DFT results

Within DFT (PBEsol), ordered ZnS0.2Se0.8 (R3m, #160) (+2.4% biaxial strain in the (11-20) plane) is found to have a volume of 22.4 Å³ per atom.
Na6OTe2 (Fm-3m, #225) was studied in SevenNet-l3i5 (machine-learned potential) (remark: without LO-TO splitting), where its highest zone-center phonon frequency equals 393 cm⁻¹.
MoWC2 (P63/mmc) was studied in DFT (LDA), where its density of states within about 0.2 eV of the Fermi level equals 0.272 states/eV per atom.
Ge2Si2TaTi (C2/m, #12) was studied in MACE-MPA-0 (machine-learned potential) (remark: without LO-TO splitting), where its highest zone-center phonon frequency equals 269 cm⁻¹.
Within DFT (r2SCAN), AgCLu2Ru (P4/mmm, #123) is found to have a formation energy of -0.48 eV per atom.
InAl4PAs4 (R3m) (+2% biaxial strain in the (0001) plane) was studied in mBEEF, where its calculated smallest direct gap equals 1.554 eV.
CoO2Sn (P63/mmc, #194) was studied in hybrid DFT (HSE06), where its calculated band gap equals 0.00 eV.
Bi4O4SeTe (Cmmm, #65) was studied in DFT (LDA) (remark: doubtful: the gap is so narrow that the bands may be crossed or inverted), where its calculated band gap equals 0.11 eV.
Within PET-MAD-S 1.6 (machine-learned potential), C4Mo3NbTi4 (R3m, #160) is found to have a formation energy of -0.57 eV per atom.
Within N12, SrNiGe3 (I4mm) is found to have a formation energy of -0.49 eV per atom.
cubic strontium ferrate(IV) (-3% biaxial strain in the (110) plane) was studied in SevenNet-0 (machine-learned potential), where its energy relative to the unstrained cell equals 14.57 meV/atom and its mean in-plane stress, positive in tension equals -6.990 GPa.
Within hybrid DFT (HSE06), ordered In0.25Al0.75Sb (P3m1, #156) (+3% biaxial strain in the (11-20) plane) is found to have a strain normal to the (11-20) plane of -1.610 %.